Simulation summary

We ran r2SCAN on Ge replacing Cu at the Σ5 [001](310) symmetrical tilt boundary of fcc Cu (GB coverage: 1 Ge/(0.20 nm²), loading: tension along the GB normal, T: 0 K, lateral lattice: fixed, bicrystal: 40 sites, min. width: 3.6 Å, GB spacing: 12 Å, strain reference: clean bicrystal length) (remark: not fully relaxed) and found that its r_void (largest void, to the closest nucleus) at 21% applied strain is 2.8 Å and its largest lateral slip between neighbouring atoms at 21% strain is 2.2 Å.